Simulation summary

According to Boltzmann equation in PBEsol, ThSiO4 [I41/amd] has a PBEsol mean lattice thermal conductivity κL at 600 K of 7.13 W/(m K).